Calculated properties

Q: What does r2SCAN give for BiTeSe3 (No. 11)?
A: The formation enthalpy is -0.10 eV atom⁻¹.

Task: estimate the r2SCAN result for MnAlGe (I4mm).
Answer: formation enthalpy -0.06 eV atom⁻¹

Task: estimate the r2SCAN result for Co2AgCu (I-4m2).
Answer: formation enthalpy 0.21 eV atom⁻¹

Q: What does HSE06 give for GaScAg4B2S8 (No. 5)?
A: The formation enthalpy is -0.63 eV atom⁻¹.

Task: estimate the HSE06 result for Au2Cr (No. 62) (remark: not the ground state).
Answer: formation enthalpy -0.07 eV atom⁻¹

Q: What does LDA give for cubic VBaO3 (remark: doubtful: it includes the strain energy of another functional's geometry)?
A: The formation enthalpy is -3.15 eV atom⁻¹.

Task: estimate the SevenNet-0 (machine-learned potential) result for Zr6GeP2 (No. 189).
Answer: formation enthalpy -0.92 eV atom⁻¹

Q: What does PET-OMat-S (machine-learned potential) give for YCrNi6 (P4/mmm)?
A: The formation enthalpy is -0.10 eV atom⁻¹.

Q: What does PBEsol give for TaSi3C2Ge2 (No. 115)?
A: The formation enthalpy is 0.14 eV atom⁻¹.

Task: estimate the HSE06 result for GaPt5As (No. 123) (remark: doubtful: it includes the strain energy of another functional's geometry).
Answer: formation enthalpy -0.55 eV atom⁻¹

Task: estimate the PET-MAD-S 1.6 (machine-learned potential) result for BiLa4Te3 (No. 65).
Answer: formation enthalpy -1.73 eV atom⁻¹

Q: What does LDA give for SiSeS (No. 6) (remark: doubtful: it includes the strain energy of another functional's geometry)?
A: The formation enthalpy is -0.52 eV atom⁻¹.